Calculated properties

CsNa2Sb (space group Pmmn) by r2SCAN+rVV10 => electric field gradient V_zz at Cs 3.64 ×10²¹ V/m², quadrupole asymmetry parameter for cesium 0.60, unsigned quadrupole coupling constant (QCC) of Cs 0.302 MHz, frequency of the uppermost Cs NQR line 0.062 MHz, electric field gradient V_zz at Na 1.87 ×10²¹ V/m², quadrupole asymmetry parameter for sodium 0.13